Computed values

1. OH-covered bixbyite In₂O₃(111), bridging OH site density 3.4 per nm², reaction O-H* + GaEt3 → O-GaEt2* + C2H6 (first ligand exchange), 1.78 nm² cell: r2SCAN+rVV10 interatomic distance of the newly created Ga-O bond in the reaction product 1.94 Å
2. amorphous ternary oxide containing gallium and zinc in a mole ratio of 1 to 1, O atom (bonded to 2 Ga and 1 Zn; 3.79 Å from the defect) at interstitial H (charge -1; as a hydroxyl; nearest metals Ga at 2.4 Å, Zn at 2.4 Å, Ga at 2.7 Å, Ga at 2.8 Å and Ga at 2.8 Å): r²SCAN (remark: not checked against measurements; a learned potential made the glass; metals trap two of the electrons, and in HSE06 such forms are almost never as stable as charge +1; includes a lasting rearrangement of the glass; without the cell's charged background, about 0.2 eV higher per unit of positive charge; with the core hole its sign may differ) initial-state O 1s core-level shift (CLS) from the mean O binding energy in the defect-free film -0.21 eV, O 1s BE shift (initial state only, same atom, defective minus pristine) 0.13 eV
3. CHCHCC(C)O adsorbed on Ir(211): optB88-vdW//rev-vdW-DF2 (remark: the same calculation in rev-vdW-DF2 missed its lab check) E_f [CH₄(g)/H₂O(g)/H₂(g) reference] 5.51 eV
4. a-InGaZnO (In:Ga:Zn = 1:1:2), O atom (bonded to 2 Ga and 1 Zn; 3.27 Å from the defect) at an O vacancy (charge +2; the missing O was bonded to 2 Ga and 1 Zn; nearest metals Ga at 1.7 Å, Zn at 1.9 Å, Ga at 1.9 Å, Zn at 3.3 Å and In at 3.3 Å): HSE06 on r2SCAN geometries (remark: such values missed their lab check; a learned potential made the glass; the structure isn't a minimum in HSE06; includes a lasting rearrangement of the glass) ¹⁷O C_Q 5.77 MHz
5. diamond cubic Si [Fd-3m], N migration by the vacancy mechanism, path: the lowest for long-range travel, on Si's site, paired with a vacancy of Si, charge 0: DD-r2SCAN activation energy for migration 3.17 eV
6. diamond-cubic germanium, silicon interstitial (Siᵢ), neutral, 1e20 defects/cm³: r2SCAN + T-matrix and Boltzmann transport (remark: this method missed its lab check) LTC at 300 K with a 20 nm boundary MFP 6.04 W/m·K, LTC at 300 K with a 100 nm boundary MFP 10.4 W/m·K, LTC at 300 K with a 1000 nm boundary MFP 15.9 W/m·K
7. the gas-phase ion-pair formation e⁻ + RhOCl → RhCl⁺ + O⁻ + e⁻: PBE0-D3(BJ)//ωB97X-D3(BJ) (remark: not checked against measurements) thermodynamic threshold (T = 0 K) 11.27 eV
8. one Ti atom on free-standing monolayer 1H-MoS2 with a vacancy of one Mo and all its six S neighbours: RPBE on r2SCAN+rVV10 geometries (remark: not checked against measurements; the top is a crossing of two electronic states; the empty opening is metastable; assumes that the spin changes freely; leaving the opening costs more) barrier to cross the sheet from its landing position 0.38 eV
9. the gas-phase dissociative electron attachment e⁻ + MoO(OMe) → MoO + OCH3⁻: CCSD(T)//ωB97X-D3(BJ) (remark: not checked against measurements; some of this molecule's thresholds have a large triples correction) thermodynamic threshold (T = 0 K) 3.08 eV
10. bare monoclinic HfO₂(-111), reaction HfCl3* → HfCl2* + Cl* (further dissociation; following HfCl4 → HfCl3* + Cl*; the grafted Hf is bonded to two O of the surface), 1.31 nm² cell: ωB97M-V//r2SCAN+rVV10 (remark: not checked against measurements; the initial surface has a lower form) E_rxn 0.31 eV, ΔEr to the product at the lowest-energy site found 0.35 eV
11. gaseous RuF(OH)⁺, quartet, cation of: fluoro(hydroxo)ruthenium: PBE0-D3(BJ)//ωB97X-D3(BJ) (remark: a ground state's spin is unsure) ΔEel(quartet → doublet) 0.27 eV, Eel(S = 5/2) − Eel(S = 3/2) 0.22 eV
12. the gas-phase reaction Al(N(CH3)2)2(dmap) → Al(CH3NCH2CH(CH3)O)(N(CH3)2)2 + CH3, dmap: 1-dimethylamino-2-propoxide: RPBE//PBE0-D3(BJ) (remark: not checked against measurements) reaction enthalpy at 298 K 215.1 kJ/mol
13. O vacancy filled by one H in amorphous In-Ga-Zn oxide, In:Ga:Zn atomic ratio 1:3:2, charge -1, with H bonded to Ga at 1.70 Å, Zn at 1.85 Å, and 2.45 Å from the nearest O: r²SCAN (remark: a learned potential made the glass; this method's wavenumbers just missed their lab check) highest harmonic vibrational frequency of H 1401 cm-1, Bader net charge on hydrogen -0.49 e
14. gaseous FNO2, name: nitryl fluoride: binary-encounter-Bethe (BEB) theory on Hartree-Fock orbitals with an ωB97M-V threshold (remark: not checked against measurements) peak electron-impact TICS 4.66 Å², energy of the electron-impact ionisation cross-section maximum 116 eV
15. Sb single atom + 2 V_Se2 (adjacent columns) in free-standing 1H-WSe₂ monolayer, where it lands: r2SCAN+rVV10 (remark: this method missed its lab check) distance from the sheet's mid-plane 2.14 Å
16. amorphous SiO₂ surface with an OH density of 4.1 nm⁻², etch step (*O)2SiF2 + HF(g) + H2O(g) → (*O)SiF3 + *OH + H2O(g) (HF breaking the Si-O back bond, with H2O as the proton's relay; once the site has reacted with 1 HF), at a site where one Si atom starts bonded to F at 1.57, F at 1.57, O at 1.61, O at 1.61 Å, 1.45 nm² cell: RPBE//r2SCAN+rVV10 (remark: not checked against measurements; one patch of a glass that a learned potential made; one site of one small amorphous model; the surface is metastable, as it has a lower form) ΔEco-ads of the two molecules prior to reaction (negative means binding) -0.72 eV, energy change of reaction, separated reactants to products after desorption -0.68 eV, energy of reaction from the isolated reactants to the adsorbed products, without desorption -0.90 eV, product desorption energy 0.22 eV